Simulation summary

DFT (r2SCAN) predicts that the Mg2Cu6Si3 (001) surface (Ibam) has a vacuum work function of 4.06 eV.

DFT (r2SCAN) predicts that the Ru2SiS4 (310) surface (Fd-3m) has a vacuum work function of 5.20 eV.